- MgZrO3 [R3c]: G0W0@r2SCAN (with r2SCAN's spin-orbit coupling added) computed lowest direct G₀W₀ quasiparticle gap including SOC 7.20 eV, computed minimum direct gap minus fundamental gap from G0W0 with spin-orbit coupling 0.00 eV
- scheelite-type BaWO4 [I41/a]: G0W0@r2SCAN (with r2SCAN's spin-orbit coupling added) computed lowest direct G₀W₀ quasiparticle gap including SOC 7.38 eV, computed minimum direct gap minus fundamental gap from G0W0 with spin-orbit coupling 0.07 eV
- triclinic Ba$_{3}$Al$_{3}$N$_{5}$ [P-1, triclinic]: G0W0@r2SCAN (with r2SCAN's spin-orbit coupling added) computed lowest direct G₀W₀ quasiparticle gap including SOC 3.12 eV, computed minimum direct gap minus fundamental gap from G0W0 with spin-orbit coupling 0.08 eV
- rhombohedral Bi$_{3}$InSe$_{6}$ [R3m, rhombohedral]: G0W0@r2SCAN (with r2SCAN's spin-orbit coupling added) computed lowest direct G₀W₀ quasiparticle gap including SOC 0.45 eV, computed minimum direct gap minus fundamental gap from G0W0 with spin-orbit coupling 0.00 eV
- orthorhombic ZnAlAsSe [Pmn2$_{1}$, orthorhombic]: G0W0@r2SCAN (with r2SCAN's spin-orbit coupling added) computed lowest direct G₀W₀ quasiparticle gap including SOC 2.81 eV, computed minimum direct gap minus fundamental gap from G0W0 with spin-orbit coupling 0.00 eV
- monoclinic CaMgF$_{4}$ [C2/c, monoclinic]: G0W0@r2SCAN computed lowest direct G₀W₀ quasiparticle gap including SOC 11.89 eV, computed minimum direct gap minus fundamental gap from G0W0 with spin-orbit coupling 0.04 eV
- orthorhombic Y$_{2}$TeSe$_{2}$ [Immm, orthorhombic]: G0W0@r2SCAN (with r2SCAN's spin-orbit coupling added) computed lowest direct G₀W₀ quasiparticle gap including SOC 2.96 eV, computed minimum direct gap minus fundamental gap from G0W0 with spin-orbit coupling 0.46 eV
- ZnAl2GeN4 [Pmn21]: G0W0@r2SCAN (with r2SCAN's spin-orbit coupling added) computed lowest direct G₀W₀ quasiparticle gap including SOC 4.87 eV, computed minimum direct gap minus fundamental gap from G0W0 with spin-orbit coupling 0.00 eV